DFT results

Compound, Symmetry, Theory, Remark, Result
Eu₃SbO₇, "Cmcm, #63", r2SCAN, -, m_e* (DOS) 8.5 m0; 300 K effective density of conduction-band states N_C 6.2e+20 per cm³; spacing of the two lowest conduction bands in the spin channel of the CBM 0.00 eV; separation between the spin-up and spin-down conduction band minima 2.89 eV; valence-band hole effective mass 2.9 m0; effective hole mass for density of states calculations 1.7 m0
Al₆ZnAu₂, "Immm, #71", r2SCAN, "metallic, and in good metals electrons carry most of the heat", B/G ratio 2.08; longitudinal elastic wave velocity (v_l) 5.20 km s⁻¹; S-wave velocity V_S 2.81 km s⁻¹; average elastic wave velocity v_m 3.14 km s⁻¹; θ_D 358 K; theoretical minimum κ_L 0.88 W/mK
Al₂FeCa₂Si₄BO₁₆, "P1̄, #2", r2SCAN+U, -, minimum B–O interatomic distance 1.41 Å; minimum Si–O interatomic distance 1.59 Å; minimum Al–O interatomic distance 1.79 Å; minimum Fe–O interatomic distance 1.90 Å; minimum Ca–O interatomic distance 2.20 Å
Cu₂RbF₄, "C2/c, #15", r2SCAN+U, -, volume per atom 15.1 A^3/atom
Sr2Al2Si, C2/m, r2SCAN, -, elastic constant C11 72.1 GPa; elastic constant C12 24.3 GPa; elastic constant C13 27.0 GPa; elastic constant C22 91.0 GPa; elastic constant C23 24.7 GPa; elastic constant C33 86.0 GPa
Hf2Zn2In, P4/mbm, r2SCAN, -, absorptive part ε_2 of the interband dielectric function averaged from 800 to 2500 nm 36
SnPt₂Tm, "P6₃/mmc, #194", r2SCAN, -, volume per atom 19.6 A^3/atom
Ti₁₁MgO₂₀, "Cm, #8", r2SCAN+U shifted to the HSE06 gap, -, "n (λ = 589 nm, E at 3° to a) 1.57; real part of the refractive index for E ∥ b at 589 nm 2.39; refractive index at 589 nm approximately along c* 2.60"